Simulation summary

With r2SCAN+rVV10, we obtain for a surface Zr atom (bonded to 6 O, and to O of the adsorbate; 1.1 Å below the adsorbate-free surface's top heavy atom) beside reacted acetylacetone (enol) (split into C5H7O2 (on Zr) and H (on O)) on clean m-ZrO₂(001) (surface coverage 0.93 nm⁻²) (remark: the surface is metastable, as it has a lower form; other products may be lower) a minimum bond distance r_min(Zr–O) of 2.02 angstrom, a maximum bond distance r_max(Zr–O) of 2.62 angstrom and a surface–adsorbate Zr–O bond length of 2.36 angstrom.